PBE+D3 predicts that KRb2Bi [F-43m] has an incompressibility of 10 GPa.

DFT-PBEsol gives NiAl5(001) [P2/m] (19.7 Å slab) (remark: doubtful: the cells may differ in a second way, such as a distortion that only some of them made, so their differences needn't come from the stated change) a surface energy per unit area of 0.91 J m⁻².

rVV10 predicts that a 2D form of H2P2ZrO6 [P-3m1] (2-layer) has an ionization energy of 6.64 eV.

rev-vdW-DF2 predicts that a neutral Ru vacancy in Heusler TiRu2Al [Fm-3m] (32-atom cell, from the pure elements) (remark: doubtful: it includes the strain energy of another functional's geometry) has an E_f of 2.33 eV.

revTPSS gives a 2D form of BiSc3Se2Te2S2 (remark: doubtful) an ionization energy of 5.85 eV.

DFT-PBE gives InAlS3 [R32] a volume of 20.1 Å3/atom.

DFT-PBE predicts that RuNiGe2(001) [P21] (4.7 Å slab) has an electron work function of 4.54 eV.

DFT-r2SCAN predicts that the (010) surface of GaAl4AsSb4 [P1] (4.3 Å film) has an ionization energy of 5.42 eV.

PET-OMAD-S (machine-learned potential) gives Hf4AgIn [C2/m] an incompressibility of 105 GPa.

r2SCAN+D3(BJ) predicts that a 2D form of Bi3SbTe6 [Cm] (2-layer) (remark: doubtful) has an ionization energy of 5.22 eV.

DFT-PBEsol predicts that PdNiSi2 [P21/m] has a lattice constant a of 5.351 Å, a b lattice parameter of 3.389 Å, a unit-cell parameter c of 5.837 Å, a density ρ of 6.942 g/cc, an avg. NN distance rNN of 2.327 Å and a lattice angle β of the conventional cell of 90.44 degrees.

DFT-r2SCAN gives SrCaCd2 [Fm-3m] a calculated bandgap of 0.00 eV.